Simulation summary

Compound, Space group, Method, Result
ErPtAl, Pnma, r2SCAN, unscreened plasma frequency 3.71 eV; Fermi velocity v_F (rms) 4.96 ×10⁵ m/s; ρλ 19.5 ×10⁻¹⁶ Ω m²; min. plasma freq. 2.95 eV; largest principal value of ω_p 4.04 eV; ρ × λ (best axis) 16.6 ×10⁻¹⁶ Ω m²
ScTiIr2, P4/mmm, r2SCAN, unscreened plasma frequency 5.43 eV; Fermi velocity v_F (rms) 4.59 ×10⁵ m/s; ρλ 8.28 ×10⁻¹⁶ Ω m²; min. plasma freq. 3.78 eV; largest principal value of ω_p 6.09 eV; ρ × λ (best axis) 6.64 ×10⁻¹⁶ Ω m²
CuAu5Zn6, Immm, r2SCAN, unscreened plasma frequency 8.25 eV; Fermi velocity v_F (rms) 13.3 ×10⁵ m/s; ρλ 9.86 ×10⁻¹⁶ Ω m²; min. plasma freq. 7.92 eV; largest principal value of ω_p 8.57 eV; ρ × λ (best axis) 9.18 ×10⁻¹⁶ Ω m²
RhIrPt2, I-4m2, r2SCAN, unscreened plasma frequency 7.05 eV; Fermi velocity v_F (rms) 4.79 ×10⁵ m/s; ρλ 5.22 ×10⁻¹⁶ Ω m²; min. plasma freq. 5.50 eV; largest principal value of ω_p 7.70 eV; ρ × λ (best axis) 4.54 ×10⁻¹⁶ Ω m²
NiAu5Ga4, C2/m, r2SCAN, unscreened plasma frequency 5.26 eV; Fermi velocity v_F (rms) 7.29 ×10⁵ m/s; ρλ 14.0 ×10⁻¹⁶ Ω m²; min. plasma freq. 4.76 eV; largest principal value of ω_p 5.88 eV; ρ × λ (best axis) 11.8 ×10⁻¹⁶ Ω m²
Ti3Mn2Al3, Immm, r2SCAN, unscreened plasma frequency 2.22 eV; Fermi velocity v_F (rms) 2.20 ×10⁵ m/s; ρλ 24.0 ×10⁻¹⁶ Ω m²; min. plasma freq. 1.37 eV; largest principal value of ω_p 2.69 eV; ρ × λ (best axis) 17.0 ×10⁻¹⁶ Ω m²
BaAu10Sn, Pmmm, r2SCAN, unscreened plasma frequency 4.47 eV; Fermi velocity v_F (rms) 6.79 ×10⁵ m/s; ρλ 17.8 ×10⁻¹⁶ Ω m²; min. plasma freq. 4.04 eV; largest principal value of ω_p 4.96 eV; ρ × λ (best axis) 15.3 ×10⁻¹⁶ Ω m²
Nb4AlC2, Cmcm, r2SCAN, unscreened plasma frequency 3.36 eV; Fermi velocity v_F (rms) 3.76 ×10⁵ m/s; ρλ 17.9 ×10⁻¹⁶ Ω m²; min. plasma freq. 2.54 eV; largest principal value of ω_p 4.19 eV; ρ × λ (best axis) 11.4 ×10⁻¹⁶ Ω m²
Y2ScCuAl3Ge2, Amm2, r2SCAN, unscreened plasma frequency 3.50 eV; Fermi velocity v_F (rms) 4.76 ×10⁵ m/s; ρλ 19.8 ×10⁻¹⁶ Ω m²; min. plasma freq. 2.95 eV; largest principal value of ω_p 3.84 eV; ρ × λ (best axis) 17.0 ×10⁻¹⁶ Ω m²
V6MoAl, Amm2, r2SCAN, unscreened plasma frequency 3.43 eV; Fermi velocity v_F (rms) 2.30 ×10⁵ m/s; ρλ 11.0 ×10⁻¹⁶ Ω m²; min. plasma freq. 2.70 eV; largest principal value of ω_p 4.27 eV; ρ × λ (best axis) 7.21 ×10⁻¹⁶ Ω m²
Rh3ZnAl2, P4/mmm, r2SCAN, unscreened plasma frequency 4.98 eV; Fermi velocity v_F (rms) 7.74 ×10⁵ m/s; ρλ 16.8 ×10⁻¹⁶ Ω m²; min. plasma freq. 4.29 eV; largest principal value of ω_p 5.30 eV; ρ × λ (best axis) 14.9 ×10⁻¹⁶ Ω m²
Sc3Fe8Zn, R3m, r2SCAN, unscreened plasma frequency 3.00 eV; Fermi velocity v_F (rms) 3.19 ×10⁵ m/s; ρλ 22.3 ×10⁻¹⁶ Ω m²; min. plasma freq. 2.99 eV; largest principal value of ω_p 3.02 eV; ρ × λ (best axis) 20.0 ×10⁻¹⁶ Ω m²
CaNi4P2, R-3m, r2SCAN, unscreened plasma frequency 4.57 eV; Fermi velocity v_F (rms) 4.58 ×10⁵ m/s; ρλ 11.9 ×10⁻¹⁶ Ω m²; min. plasma freq. 1.44 eV; largest principal value of ω_p 5.50 eV; ρ × λ (best axis) 8.42 ×10⁻¹⁶ Ω m²
CoPt6Ge, Fmmm, r2SCAN, unscreened plasma frequency 3.76 eV; Fermi velocity v_F (rms) 3.41 ×10⁵ m/s; ρλ 14.3 ×10⁻¹⁶ Ω m²; min. plasma freq. 2.44 eV; largest principal value of ω_p 5.08 eV; ρ × λ (best axis) 9.75 ×10⁻¹⁶ Ω m²
YAg2In, Fm-3m, r2SCAN, unscreened plasma frequency 4.96 eV; Fermi velocity v_F (rms) 7.57 ×10⁵ m/s; ρλ 16.2 ×10⁻¹⁶ Ω m²
Sc2Pt2Al3Ge, Cm, r2SCAN, unscreened plasma frequency 3.47 eV; Fermi velocity v_F (rms) 5.64 ×10⁵ m/s; ρλ 25.3 ×10⁻¹⁶ Ω m²; min. plasma freq. 2.32 eV; largest principal value of ω_p 4.27 eV; ρ × λ (best axis) 17.1 ×10⁻¹⁶ Ω m²